LaIrGa (P-62m) / r2SCAN meta-GGA / absorption cross section per particle volume (C_abs/V) for a small sphere immersed in water, 400 to 700 nm 14 μm²/μm³ / absorption cross section per particle volume (C_abs/V) for a small sphere immersed in water, 700 to 1350 nm 5.1 μm²/μm³
V2WMo5 (I4/mmm) / r2SCAN meta-GGA / absorption cross section per particle volume (C_abs/V) for a small sphere immersed in water, 400 to 700 nm 10 μm²/μm³ / absorption cross section per particle volume (C_abs/V) for a small sphere immersed in water, 700 to 1350 nm 3.8 μm²/μm³
Ca2Ru2Si2B (C2/m) / r2SCAN meta-GGA / absorption cross section per particle volume (C_abs/V) for a small sphere immersed in water, 400 to 700 nm 16 μm²/μm³ / absorption cross section per particle volume (C_abs/V) for a small sphere immersed in water, 700 to 1350 nm 6.6 μm²/μm³
LaPtAuCd2 (I4mm) / r2SCAN meta-GGA / absorption cross section per particle volume (C_abs/V) for a small sphere immersed in water, 400 to 700 nm 25 μm²/μm³ / absorption cross section per particle volume (C_abs/V) for a small sphere immersed in water, 700 to 1350 nm 4.7 μm²/μm³